Crystal; Symmetry; Theory; Remark; Result
CuB2O4; C2/c, monoclinic; SCAN; not the ground state; maximum site-projected spin moment 0.731 μ_B
RuPt5; Cmmm, orthorhombic; PET-OMat-S (machine-learned potential); -; bulk elastic modulus 240 GPa
Y3CuZn2; P-3m1, trigonal; SOGGA; -; mean atomic volume 21.1 A^3/atom
HfSi4C3Ge2; Cm, monoclinic; HSE12; -; D(E) averaged from about 0.2 eV below to about 0.2 eV above EF 0.135 states/eV per atom